First-principles data

Calculations on lone K atom on a free-standing 1H-MoS₂ sheet, one layer thick, with Re substituting for one Mo with rev-vdW-DF2 on r2SCAN+rVV10 geometries (remark: the same calculation in r2SCAN+rVV10 missed its lab check) yield a binding energy (at its deepest site, against the free atom, positive if bound) of 1.88 eV, an energy relative to the free atom (at the transition state for passing through) of 8.11 eV, an energy relative to an adatom on the pristine sheet (at its deepest site) of -0.26 eV and an energy relative to an adatom on the pristine sheet (at the transition state for passing through) of 9.73 eV.

With LAK, we obtain for Ba₃Pb₅ [Cmcm] (r2SCAN structure, axes b < a < c) a product ρλ of resistivity and mean free path (constant mean free path, along a) of 47.3 ×10⁻¹⁶ Ω m², a product ρλ of resistivity and mean free path (constant mean free path, along b) of 34.9 ×10⁻¹⁶ Ω m², a product ρλ of resistivity and mean free path (constant mean free path, along c) of 35.9 ×10⁻¹⁶ Ω m² and a product ρλ of resistivity and mean free path (constant mean free path, from the conductivity's mean over directions) of 38.6 ×10⁻¹⁶ Ω m².

With ωB97M-V//r2SCAN+rVV10, we obtain for the ligand transfer F* + TiCl4 → Cl* + TiFCl3, which hands Cl to a top Al atom (originally bonded to 3 O and 3 F) on fluorinated α-Al₂O₃ (0001) surface with an F coverage of 15.3 nm⁻² (1.37 nm² cell) (remark: not checked against measurements) an adsorption energy before reaction (negative if bound) of -0.37 eV and a reaction energy (from the separated reactants to the separated products, in the surface's lowest form found) of 0.83 eV.

With ωB97M-V//ωB97X-D3(BJ), we obtain for the gas-phase dissociative ionization e⁻ + SnCl2(NMe2) → SnCl2 + NMe2⁺ + 2 e⁻ (remark: not checked against measurements; a ground state's spin is unsure; the ion is taken intact, though it has a lower isomer) a thermochemical threshold energy at 0 K of 9.85 eV.

Calculations on an isolated pair of neutral As and Au atoms (lowest electronic state found, relative to the separate atoms) with scalar-relativistic r2SCAN (remark: not checked against measurements) yield an interaction energy (1.4 Å apart) of 30.49 eV, an interaction energy (1.5 Å apart) of 17.95 eV, an interaction energy (1.6 Å apart) of 9.920 eV, an interaction energy (1.8 Å apart) of 1.563 eV, an interaction energy (2 Å apart) of -1.614 eV and an interaction energy (2.2 Å apart) of -2.566 eV.

With ωB97M-V/SMD//B3LYP-D4 with 12 explicit outer waters, we obtain for [WO₂(OH)₂(H₂O)₂](aq) + C₆H₈O₇ ⇌ [WO(C₆H₆O₇)(OH)₂](aq) + 3 H₂O (ligand, in any protonation state: citrate) (remark: not checked against measurements, and ωB97M-V/SMD's mean absolute error on binding constants is 1.8 log units) a log10 of the equilibrium constant at 25 °C of 4.4 and a standard Gibbs energy of reaction at 25 °C of -25.1 kJ/mol.

With r²SCAN, we obtain for the intrinsic-type stacking fault on the (111) plane of zinc telluride [F4̄3m] (with 10×10²⁰ free electrons per cm³) an expansion normal to the fault of -0.019 Å.

With PBEsol ΔSCF on r2SCAN+rVV10 geometries, we obtain for an F atom (bonded to Si of the surface; one of 2 alike) of reacted XeF2 (split into Xe (with no bond to the surface) and 2 × F (on Si)) on Si(100)-(2×1), with one F on each dimer atom (coverage 0.85 per nm²) (remark: its lab check passed, but had no case like this; other products may be lower) a core-level F 1s binding energy (from the vacuum level of the adsorbate-free surface, calibrated to one measured line) of 691.99 eV.

Calculations on a neutral Ga atom on Si's site in clean Si(001)-(2×1) capped with a single atomic layer of Sb (2.36 nm² cell) with rev-vdW-DF2//r2SCAN+rVV10 (remark: r2SCAN+rVV10 missed its lab check) yield a segregation energy from the ninth atomic layer to the second atomic layer (negative if favourable) of -0.37 eV, a segregation energy from the ninth atomic layer to the third atomic layer (between the dimer rows) (negative if favourable) of -0.24 eV, a segregation energy from the ninth atomic layer to the fourth atomic layer (between the dimer rows) (negative if favourable) of -0.14 eV, a segregation energy from the ninth atomic layer to the fourth atomic layer (under a dimer row) (negative if favourable) of 0.09 eV and a segregation energy from the ninth atomic layer to the sixth atomic layer (negative if favourable) of -0.01 eV.

With transition-state theory on rev-vdW-DF2//r2SCAN+rVV10, we obtain for the reaction Hf(NMe2)4 → C8H23HfN4* + H* (by C-H scission; Hf(NMe2)4 = tetrakis(dimethylamido)hafnium) at a full inhibitor layer of 1,2,4-triazole (bound by triazole → C2H3N3*; 3.8 per nm²), less one molecule per cell, on pristine Ru(0001) (1.57 nm² cell, gas at 10 Pa) (remark: not checked against measurements; an unconfirmed saddle; assumes that the H is carried off; with estimated vibrations) a log10 of the net rate per site in s⁻¹, ignoring competing reactions (150 °C) of -2.1, a log10 of the net rate per site in s⁻¹, ignoring competing reactions (250 °C) of -3.0 and a log10 of the net rate per site in s⁻¹, ignoring competing reactions (350 °C) of -3.6.

Calculations on the post-reaction complex of the ligand exchange TaF₅ + Al(CH₃)₂Cl → TaClF₄ + Al(CH₃)₂F in the gas phase (singlet) with ωB97X-D3(BJ) yield a Ta-F distance (bond that the reaction breaks) of 2.08 Å, a Ta-F Mayer bond order (bond that the reaction breaks) of 0.48, a Al-Cl distance (bond that the reaction breaks) of 4.88 Å, a Al-Cl Mayer bond order (bond that the reaction breaks) of 0.00, a Ta-Cl distance (bond that the reaction forms) of 2.27 Å and a Ta-Cl Mayer bond order (bond that the reaction forms) of 1.22.

With PBEsol (partly with r2SCAN force constants) + T-matrix and Boltzmann transport, we obtain for a carbon interstitial defect (Cᵢ) in diamond-cubic germanium [Fd3̄m] (charge +1, 1 unpaired electron, no free-carrier scattering, 1e20 defects/cm³) (remark: the same calculation in r2SCAN missed its lab check on dopants that give free carriers; leaves out scattering by the defect's spin or reorientation; rough, as its electronic state depends on the k-points; the host's gap nearly or wholly closes in this functional; the force constants are rough; sensitive to a small gap between the defect's levels) a mean phonon-defect scattering rate from the force-constant change alone (0.5 THz) of 0.17 ns⁻¹, a mean phonon-defect scattering rate from the force-constant change alone (1 THz) of 4.6 ns⁻¹, a mean phonon-defect scattering rate from the force-constant change alone (1.5 THz) of 120 ns⁻¹, a mean phonon-defect scattering rate from the force-constant change alone (2 THz) of 67 ns⁻¹, a mean phonon-defect scattering rate from the force-constant change alone (3 THz) of 51 ns⁻¹ and a mean phonon-defect scattering rate from the force-constant change alone (4 THz) of 8.3 ns⁻¹.